{"compound": "monoclinic K2 Li2 S4 Th1", "space_group": "C2/m, #12", "system": "(010) slab, 4.1 Å film", "method": "PBEsol", "surface energy [J/m²]": 0.5}
{"compound": "monoclinic Au1 Co1 S2", "space_group": "P2/c, #13", "system": "(010) slab, 13.2 Å film", "method": "r2SCAN", "surface energy [J/m²]": 0.7}
{"compound": "hexagonal Ag1 Hf6 Sb2", "space_group": "P-62m, #189", "system": "(10-10) slab, 6.7 Å film", "method": "PBEsol", "surface energy [J/m²]": 1.8}
{"compound": "tetragonal Cu1 Ga1 O3 S1 Sr2", "space_group": "P4/nmm, #129", "system": "(100) slab, 5.8 Å film", "method": "MACE-MPA-0+D3(BJ) (machine-learned potential)", "surface energy [J/m²]": 1.1}
{"compound": "Ta3In", "space_group": "P4/mmm", "system": "(110) surface, 7.2 Å film", "method": "SG4", "surface energy [J/m²]": 2.2}
{"compound": "CuAu5Sn4", "space_group": "I4", "system": "(110) surface, 5.9 Å film", "method": "BLYP", "remark": "doubtful: it includes the strain energy of another functional's geometry", "surface energy [J/m²]": 0.3}
{"compound": "orthorhombic Au3 In3 Sn2", "space_group": "Pmm2, #25", "system": "(110) slab, 4.8 Å film", "method": "PET-MAD-S 1.6 (machine-learned potential)", "surface energy [J/m²]": 0.4}
{"compound": "SrPt2GaGe", "space_group": "P4/nmm", "system": "(100) surface, 6.5 Å film", "method": "r2SCAN", "surface energy [J/m²]": 0.9}
{"compound": "orthorhombic MnB4 (manganese tetraboride)", "space_group": "Pnnm, #58", "system": "(010) slab, 10.7 Å film", "method": "HSE06", "remark": "doubtful: it includes the strain energy of another functional's geometry", "surface energy [J/m²]": 4.1}
{"compound": "cubic Ga1 Sc3", "space_group": "Pm-3m, #221", "system": "(111) slab, 10.0 Å film", "method": "PET-OMat-S (machine-learned potential)", "surface energy [J/m²]": 1.1}
{"compound": "MgCu5", "space_group": "C2/m", "system": "(100) surface, 15.5 Å film", "method": "r2SCAN+D3(BJ)-ATM", "remark": "doubtful: it includes the strain energy of another functional's geometry", "surface energy [J/m²]": 2.0}
{"compound": "tetragonal In1 La1 Mg1 Sr1", "space_group": "P4mm, #99", "system": "(110) slab, 11.1 Å film", "method": "SevenNet-0 (machine-learned potential)", "surface energy [J/m²]": 0.4}
{"compound": "trigonal Cd2 Eu1 Sb2", "space_group": "P-3m1, #164", "system": "(0001) slab, 14.9 Å film", "method": "MS-B86bl", "remark": "doubtful: it includes the strain energy of another functional's geometry", "surface energy [J/m²]": 0.3}
{"compound": "Sc4Pd2Al", "space_group": "R-3m", "system": "(0001) surface, 7.3 Å film", "method": "r2SCAN", "surface energy [J/m²]": 1.0}
{"compound": "tetragonal Al1 Ga1 Se4 Sr1", "space_group": "P4/nbm, #125", "system": "(101) slab, 12.0 Å film", "method": "HSE12", "remark": "doubtful: it includes the strain energy of another functional's geometry", "surface energy [J/m²]": 0.6}
{"compound": "tetragonal Cr3 Mo4", "space_group": "I4/mmm, #139", "system": "(100) slab, 7.5 Å film", "method": "LDA", "remark": "doubtful: it includes the strain energy of another functional's geometry", "surface energy [J/m²]": 3.6}
{"compound": "hexagonal ScSb (scandium antimonide)", "space_group": "P6_3/mmc, #194", "system": "(11-20) slab, 10.2 Å film", "method": "PBEsol", "surface energy [J/m²]": 1.2}
{"compound": "tetragonal Sr1 Te3", "space_group": "P-42_1m, #113", "system": "(100) slab, 7.8 Å film", "method": "PBEsol+D3(BJ)", "surface energy [J/m²]": 0.6}
{"compound": "tetragonal Au2 Cu1", "space_group": "I4/mmm, #139", "system": "(001) slab, 17.2 Å film", "method": "r2SCAN", "surface energy [J/m²]": 0.8}
{"compound": "tetragonal Co2 Fe1", "space_group": "I4/mcm, #140", "system": "(101) slab, 3.4 Å film", "method": "MEAM (force field)", "surface energy [J/m²]": 1.6}
{"compound": "rhombohedral Al4 As4 Se1 Zn1", "space_group": "R3m, #160", "system": "(11-20) slab, 8.0 Å film", "method": "vdW-DF3-opt2", "remark": "doubtful: it includes the strain energy of another functional's geometry", "surface energy [J/m²]": 0.8}
{"compound": "trigonal C1 Hf1 N1 Zr1", "space_group": "P3m1, #156", "system": "(11-20) slab, 4.8 Å film", "method": "PET-OMat-S (machine-learned potential)", "surface energy [J/m²]": 2.5}
{"compound": "orthorhombic Ni1 Pt2 Ta1", "space_group": "Pmmn, #59", "system": "(100) slab, 11.0 Å film", "method": "PET-OMat-S (machine-learned potential)", "surface energy [J/m²]": 2.0}
{"compound": "rhombohedral Al5 Co2 Ni1 Ru2", "space_group": "R-3m, #166", "system": "(11-20) slab, 8.2 Å film", "method": "LDA", "remark": "doubtful: it includes the strain energy of another functional's geometry", "surface energy [J/m²]": 2.6}
{"compound": "rhombohedral In2 Ti3", "space_group": "R-3m, #166", "system": "(10-11) slab, 7.8 Å film", "method": "r2SCAN", "remark": "doubtful: it includes the strain energy of another functional's geometry", "surface energy [J/m²]": 1.5}
{"compound": "orthorhombic Nb1 Rh1", "space_group": "Pmma, #51", "system": "(001) slab, 4.8 Å film", "method": "HSE06", "remark": "doubtful: it includes the strain energy of another functional's geometry", "surface energy [J/m²]": 2.2}
{"compound": "orthorhombic Na2 Pt1 S2", "space_group": "Immm, #71", "system": "(010) slab, 13.2 Å film", "method": "rev-vdW-DF2", "remark": "doubtful: it includes the strain energy of another functional's geometry", "surface energy [J/m²]": 0.5}
{"compound": "ScPtNiSn", "space_group": "F-43m", "system": "(110) surface, 4.5 Å film", "method": "r2SCAN+rVV10", "surface energy [J/m²]": 1.4}
{"compound": "Pt2Zn4AlSi", "space_group": "P-6m2", "system": "(11-20) surface, 8.4 Å film", "method": "r2SCAN", "surface energy [J/m²]": 1.3}
{"compound": "rhombohedral In5 N1 P4", "space_group": "R3m, #160", "system": "(11-20) slab, 8.1 Å film", "method": "PBEsol", "surface energy [J/m²]": 0.6}
{"compound": "ZrTe2", "space_group": "C2/m", "system": "(010) surface, 11.6 Å film", "method": "HISS", "remark": "doubtful: it includes the strain energy of another functional's geometry", "surface energy [J/m²]": 0.8}
{"compound": "Pd2Au3Sn2", "space_group": "C2/m", "system": "(010) surface, 3.5 Å film", "method": "r2SCAN", "remark": "doubtful: it includes the strain energy of another functional's geometry", "surface energy [J/m²]": 0.9}